With r²SCAN, we obtain for an O vacancy with added 2 H near the interface of amorphous La2O3 on amorphous SiO2 (1.8 Å into the amorphous La2O3 from interface 1) (remark: one site in one model; the same calculation in HSE06 missed its lab check) an E(0/-1) − E_V, with E_V of amorphous La2O3 of 3.52 eV.